Calculated properties

SrIn2SnO6 (R-3); HSE06 hybrid DFT; calculated band-gap energy 3.88 eV
Li2SnGeSe4 (I-42m); r2SCAN meta-GGA; V/N 23.5 Å3/atom
V4C3 (R-3m); DFT (PBEsol); formation energy -0.57 eV/atom
Mg2SnSiN4 (I-4); evGW@r2SCAN; calculated band-gap energy 4.04 eV
Y2CS (R-3m); HSE06 hybrid DFT; calculated minimum direct band gap 0.764 eV
Mg6AgGa2 (P-62m), on the lattice of Mg6CuGa2; WC; density of electronic states g(E) within roughly 0.2 eV on either side of the Fermi level 0.358 states/eV per atom
RhAuCu4 (Pmmm); HSE06 hybrid DFT; calculated band-gap energy 0.00 eV
Th3P4-type Sm3S4; r2SCAN meta-GGA (remark: doubtful: it includes the strain energy of another functional's geometry); formation energy -2.39 eV/atom